the gas-phase ion-pair formation e⁻ + Te(NH2)2 → Te(NH2)⁺ + NH2⁻ + e⁻ / ωB97M-V//ωB97X-D3(BJ) (remark: not checked against measurements; a ground state's spin is unsure) / thermodynamic energy threshold E$_{thr}$ at 0 K 9.77 eV
gas-phase dissociative electron attachment e⁻ + YCl3(NHMe2) → YCl2(NHMe2) + Cl⁻ / r2SCAN-D4//ωB97X-D3(BJ) (remark: not checked against measurements) / thermodynamic energy threshold E$_{thr}$ at 0 K 2.12 eV
dipolar dissociation (DD) channel e⁻ + InCl$_{3}$(CO) → Cl⁻ + [InCl$_{2}$(CO)]⁺ + e⁻ (gas phase) / CCSD(T)//ωB97X-D3(BJ) (remark: not checked against measurements) / thermodynamic energy threshold E$_{thr}$ at 0 K 7.94 eV
the gas-phase dissociative electron attachment e⁻ + AlMe(NHMe) → Al(NHMe) + CH3⁻ / ωB97M-V//ωB97X-D3(BJ) (remark: not checked against measurements) / thermodynamic energy threshold E$_{thr}$ at 0 K 1.51 eV
the gas-phase dissociative electron attachment e⁻ + GeH3(NHtBu) → GeH3⁻ + NHtBu / B2GP-PLYP-D3(BJ)//ωB97X-D3(BJ) (remark: not checked against measurements) / thermodynamic energy threshold E$_{thr}$ at 0 K 1.83 eV
the gas-phase dissociative electron attachment e⁻ + RhCl4 → RhCl3 + Cl⁻ / B2GP-PLYP-D3(BJ)//ωB97X-D3(BJ) (remark: not checked against measurements; a ground state's spin is unsure) / thermodynamic energy threshold E$_{thr}$ at 0 K -1.46 eV
gas-phase DEA reaction GeH$_{2}$ + e⁻ → GeH⁻ + H / ωB97M-V//ωB97X-D3(BJ) (remark: not checked against measurements) / thermodynamic energy threshold E$_{thr}$ at 0 K 1.84 eV
gas-phase dissociative electron attachment e⁻ + Ir(dmae)2 → Ir(dmae) + dmae⁻, dmae: 2-dimethylaminoethoxo / PBE0-D3(BJ)//ωB97X-D3(BJ) (remark: not checked against measurements) / thermodynamic energy threshold E$_{thr}$ at 0 K 4.03 eV
dipolar dissociation (DD) channel e⁻ + BF$_{2}$(NH$_{2}$) → F⁻ + [BF(NH$_{2}$)]⁺ + e⁻ (gas phase) / ωB97M-V//ωB97X-D3(BJ) (remark: not checked against measurements) / thermodynamic energy threshold E$_{thr}$ at 0 K 11.05 eV
dissociative electron attachment to gas-phase ReF$_{6}$ yielding F⁻ and ReF$_{5}$ / CCSD(T)//ωB97X-D3(BJ) (remark: not checked against measurements; some of this molecule's thresholds have a large triples correction) / thermodynamic energy threshold E$_{thr}$ at 0 K 0.53 eV
electron-impact fragmentation of IrH(PF$_{3}$) gas into the positive ion IrH⁺ and the negative ion PF$_{3}$⁻ / PBE0-D3(BJ)//ωB97X-D3(BJ) (remark: not checked against measurements; includes a large, rough spin-orbit shift) / thermodynamic energy threshold E$_{thr}$ at 0 K 11.32 eV
the gas-phase ion-pair formation e⁻ + MgH(vinyl) → MgH⁺ + C2H3⁻ + e⁻ / B2GP-PLYP-D3(BJ)//ωB97X-D3(BJ) (remark: not checked against measurements) / thermodynamic energy threshold E$_{thr}$ at 0 K 9.42 eV
dissociative electron attachment to gas-phase CuCl(C$_{2}$H$_{4}$) yielding Cl⁻ and Cu(C$_{2}$H$_{4}$) / PBE0-D3(BJ)//ωB97X-D3(BJ) (remark: not checked against measurements) / thermodynamic energy threshold E$_{thr}$ at 0 K 1.56 eV
gas-phase dissociative electron attachment e⁻ + TeH(iPr) → Te(iPr) + H⁻ / ωB97M-V//ωB97X-D3(BJ) (remark: not checked against measurements; a structure keeps a stray imaginary mode) / thermodynamic energy threshold E$_{thr}$ at 0 K 1.92 eV
the gas-phase dissociative electron attachment e⁻ + AlH(tBu) → AlH⁻ + tBu / ωB97M-V//ωB97X-D3(BJ) (remark: not checked against measurements) / thermodynamic energy threshold E$_{thr}$ at 0 K 1.22 eV
gas-phase dissociative electron attachment e⁻ + WCl5(SMe) → WCl4(SMe)⁻ + Cl / r2SCAN-D4//ωB97X-D3(BJ) (remark: not checked against measurements) / thermodynamic energy threshold E$_{thr}$ at 0 K -0.69 eV